Computed values

With DFT-r2SCAN, we obtain for the (110) surface of SrSb2 (space group P21/m) (12.7 Å film) a density of states within about 0.2 eV of the Fermi level of 0.453 states/eV per atom.

With r2SCAN+D3(BJ)-ATM, we obtain for the (010) monoclinic Ti3C2O surface (space group C2/m, No. 12) (4.5 Å thick layer) a density of states within about 0.2 eV of the Fermi level of 0.305 states/eV per atom.